Calculated properties

- orthorhombic CaRuGa<sub>4</sub> (space group Pmma): r2SCAN n(Ru 4d) per atom summed over filled states 7.6, band center ε_4d − E<sub>F</sub> of occupied Ru states -2.33 eV, n(Ga 4s) per atom summed over filled states 1.1, band center ε_4s − E<sub>F</sub> of occupied Ga states -6.22 eV, n(Ga 4p) per atom summed over filled states 2.1, band center ε_4p − E<sub>F</sub> of occupied Ga states -3.17 eV
- monoclinic Y<sub>2</sub>AuSn<sub>2</sub> (space group C2/m): r2SCAN n(Y 4d) per atom summed over filled states 2.1, band center ε_4d − E<sub>F</sub> of occupied Y states -2.12 eV, n(Au 5d) per atom summed over filled states 9.6, band center ε_5d − E<sub>F</sub> of occupied Au states -5.30 eV, n(Sn 5s) per atom summed over filled states 1.4, band center ε_5s − E<sub>F</sub> of occupied Sn states -7.83 eV
- RuSe2 (space group C2/m): r²SCAN+rVV10 n(Ru 4d) per atom summed over filled states 6.9, occupied Ru 4d band center relative to the valence band maximum -3.06 eV, n(Se 4p) per atom summed over filled states 4.2, occupied Se 4p band center relative to the valence band maximum -3.77 eV
- monoclinic C<sub>7</sub>H<sub>18</sub>N<sub>2</sub>O<sub>6</sub> (space group P2<sub>1</sub>): r²SCAN+rVV10 n(C 2p) per atom summed over filled states 2.7, occupied C 2p band center relative to the valence band maximum -5.51 eV, n(H 1s) per atom summed over filled states 0.6, occupied H 1s band center relative to the valence band maximum -6.04 eV, n(O 2p) per atom summed over filled states 4.8, occupied O 2p band center relative to the valence band maximum -3.16 eV
- triclinic YScMg<sub>3</sub> (space group P-1): r2SCAN n(Y 4d) per atom summed over filled states 2.7, band center ε_4d − E<sub>F</sub> of occupied Y states -1.14 eV, n(Sc 3d) per atom summed over filled states 2.1, band center ε_3d − E<sub>F</sub> of occupied Sc states -0.91 eV
- hexagonal V<sub>4</sub>AuInC<sub>2</sub> (space group P-6m2): r2SCAN n(V 3d) per atom summed over filled states 3.9, band center ε_3d − E<sub>F</sub> of occupied V states -2.52 eV, n(Au 5d) per atom summed over filled states 9.6, band center ε_5d − E<sub>F</sub> of occupied Au states -4.98 eV, n(In 5s) per atom summed over filled states 1.1, band center ε_5s − E<sub>F</sub> of occupied In states -6.23 eV
- tetragonal Na<sub>5</sub>Dy<sub>4</sub>Si<sub>4</sub>O<sub>16</sub>F (space group I-4): r2SCAN n(F 2p) per atom summed over filled states 5.6, occupied F 2p band center relative to the valence band maximum -3.28 eV
- triclinic C<sub>10</sub>H<sub>10</sub>FNO<sub>3</sub>S (space group P-1): r²SCAN+rVV10 n(C 2p) per atom summed over filled states 2.7, occupied C 2p band center relative to the valence band maximum -5.32 eV, n(H 1s) per atom summed over filled states 0.6, occupied H 1s band center relative to the valence band maximum -5.79 eV, n(O 2p) per atom summed over filled states 4.7, occupied O 2p band center relative to the valence band maximum -3.59 eV
- orthorhombic Sc<sub>6</sub>Ni<sub>2</sub>Sb (space group Immm): r2SCAN n(Sc 3d) per atom summed over filled states 1.9, band center ε_3d − E<sub>F</sub> of occupied Sc states -1.57 eV, n(Ni 3d) per atom summed over filled states 8.8, band center ε_3d − E<sub>F</sub> of occupied Ni states -2.39 eV, n(Sb 5s) per atom summed over filled states 1.6, band center ε_5s − E<sub>F</sub> of occupied Sb states -10.42 eV
- C3H2AgN3O3 (space group #14): r²SCAN+rVV10 n(N 2p) per atom summed over filled states 3.2, occupied N 2p band center relative to the valence band maximum -5.60 eV, n(H 1s) per atom summed over filled states 0.5, occupied H 1s band center relative to the valence band maximum -8.16 eV
- monoclinic MgPd<sub>4</sub>Cu (space group C2/m): r2SCAN n(Pd 4d) per atom summed over filled states 9.5, band center ε_4d − E<sub>F</sub> of occupied Pd states -2.46 eV, n(Cu 3d) per atom summed over filled states 9.8, band center ε_3d − E<sub>F</sub> of occupied Cu states -2.17 eV
- monoclinic Hf<sub>4</sub>MnNiP<sub>2</sub> (space group Pm): r2SCAN n(Hf 5d) per atom summed over filled states 3.2, band center ε_5d − E<sub>F</sub> of occupied Hf states -2.29 eV, n(Mn 3d) per atom summed over filled states 5.8, band center ε_3d − E<sub>F</sub> of occupied Mn states -2.29 eV, n(Ni 3d) per atom summed over filled states 8.8, band center ε_3d − E<sub>F</sub> of occupied Ni states -2.42 eV
- MgV2Ru3 (space group P4/mmm): r2SCAN n(V 3d) per atom summed over filled states 3.8, band center ε_3d − E<sub>F</sub> of occupied V states -3.05 eV, n(Ru 4d) per atom summed over filled states 7.4, band center ε_4d − E<sub>F</sub> of occupied Ru states -3.14 eV
- Rh2HfIn (space group I4/mmm): r2SCAN n(Rh 4d) per atom summed over filled states 8.4, band center ε_4d − E<sub>F</sub> of occupied Rh states -2.96 eV, n(Hf 5d) per atom summed over filled states 2.8, band center ε_5d − E<sub>F</sub> of occupied Hf states -3.21 eV, n(In 5s) per atom summed over filled states 1.1, band center ε_5s − E<sub>F</sub> of occupied In states -6.90 eV
- Dy2O3 (space group P-3m1): r2SCAN n(Dy 5d) per atom summed over filled states 1.2, occupied Dy 5d band center relative to the valence band maximum -2.41 eV, n(O 2p) per atom summed over filled states 4.9, occupied O 2p band center relative to the valence band maximum -1.73 eV
- La3Cu2Ga4 (space group Cm): r2SCAN n(La 5d) per atom summed over filled states 2.2, band center ε_5d − E<sub>F</sub> of occupied La states -2.18 eV, n(La 4f) per atom summed over filled states 0.2, band center ε_4f − E<sub>F</sub> of occupied La states -1.45 eV, n(Cu 3d) per atom summed over filled states 9.7, band center ε_3d − E<sub>F</sub> of occupied Cu states -2.96 eV